Calculated properties

Within PBEsol, LaRu3Pb2 (P6/mmm) is found to have a lattice constant a of 5.803 Å, a lattice constant c of 4.224 Å, a density of 11.54 g/cm³, a mean distance to the nearest neighbour of 2.805 Å, a shortest distance from Ru to its first shell of neighbours of 2.696 Å and a longest distance from Ru to its first shell of neighbours of 2.901 Å. MgZnO2 (P-4m2) (+2% biaxial strain in the (001) plane) was studied in PBE+D4, where its volume equals 12.3 Å³ per atom.